Rb2In4O7 (space group P-31m)
functional: the study of doping limits (r2SCAN, against HSE06's band edges)
n-type doping limit below the conduction-band bottom: -0.24 eV
p-type doping limit above the valence-band top: 1.04 eV

GaCdSbTe (space group R3m)
functional: the study of doping limits (r2SCAN+rVV10, against HSE06's band edges)
n-type doping limit below the conduction-band bottom: -0.37 eV
p-type doping limit above the valence-band top: -0.05 eV

CuAlTe2 (space group I-42d)
functional: the study of doping limits (r2SCAN, against HSE06's band edges)
n-type doping limit below the conduction-band bottom: 1.30 eV
p-type doping limit above the valence-band top: -0.30 eV
higher doping limit: 1.30 eV

MgSr₂P₂ (space group Cmc2₁)
functional: the study of doping limits (r2SCAN, against HSE06's band edges)
n-type doping limit below the conduction-band bottom: -0.20 eV

SmCsSiS₄ (space group P2₁2₁2₁)
functional: the study of doping limits (r2SCAN, against HSE06's band edges)
n-type doping limit below the conduction-band bottom: 0.51 eV

Zn₃CdO₄ (space group P3m1)
functional: the study of doping limits (r2SCAN, against HSE06's band edges)
n-type doping limit below the conduction-band bottom: -1.76 eV
p-type doping limit above the valence-band top: 0.33 eV
lower doping limit: -1.76 eV

Be₂PN₃ (space group Cmc2₁)
functional: the study of doping limits (r2SCAN, against HSE06's band edges)
n-type doping limit below the conduction-band bottom: 1.63 eV
p-type doping limit above the valence-band top: 0.98 eV
higher doping limit: 1.63 eV

zincblende CdSe
functional: the study of doping limits (r2SCAN+rVV10, against HSE06's band edges)
n-type doping limit below the conduction-band bottom: -0.89 eV
p-type doping limit above the valence-band top: -0.18 eV

In₄Se₃ (space group Pnnm)
functional: the study of doping limits (r2SCAN, against HSE06's band edges)
n-type doping limit below the conduction-band bottom: -0.16 eV
p-type doping limit above the valence-band top: 0.39 eV

Sc₂Sr₃O₅Se (space group P4/mmm)
functional: the study of doping limits (r2SCAN, against HSE06's band edges)
n-type doping limit below the conduction-band bottom: 0.76 eV
p-type doping limit above the valence-band top: 0.15 eV

SnGa₄Sb₂Se (space group I4̄2m)
functional: the study of doping limits (r2SCAN+rVV10, against HSE06's band edges)
n-type doping limit below the conduction-band bottom: 0.45 eV
p-type doping limit above the valence-band top: 0.16 eV

AlYSe₃ (space group Pm)
functional: the study of doping limits (r2SCAN, against HSE06's band edges)
n-type doping limit below the conduction-band bottom: -0.13 eV
p-type doping limit above the valence-band top: 0.33 eV
lower doping limit: -0.13 eV